Computed values

rev-vdW-DF2 run on the reaction NH3* → NH2* + H* on Ru(0001) precovered with 1.3 (EtCp) per nm², 1.59 nm² cell (remark: not checked against measurements) finished: reaction energy (each species adsorbed separately) = -0.21 eV
r2SCAN+rVV10//rev-vdW-DF2 run on the reaction MoI* → Mo* + I* on Mo(110) precovered with 14.3 Si per nm², 1.12 nm² cell (remark: this method puts whole depositions too far uphill; the surface itself rearranges; an adsorbed state may be short-lived) finished: reaction energy (each species adsorbed separately) = 0.26 eV